Computed values

When [Co(C6H5O)(H2O)5]⁺ in aqueous solution (octahedral, quartet, ligand bound by 1 phenolic O; ligand, in any protonation state: phenolate) is calculated with B3LYP-D4/C-PCM with 12 explicit outer waters, the mean bond length from Co to the ligand's phenolic O is 2.036 Å, the mean bond length from Co to water is 2.172 Å, the number of hydrogen bonds donated to the outer waters is 8 and the number of hydrogen bonds accepted from the outer waters is 6.